{"formula": "low quartz (O2Si)", "case": "Hg(Si) center, charge -2, atom: Si with 4 O at 1.56 to 1.65 Å, 3.4 Å from the defect", "xc": "r²SCAN", "Bader charge of Si (ground state) [e]": 3.20, "change in the Bader charge of Si (from the perfect crystal) [e]": -0.03}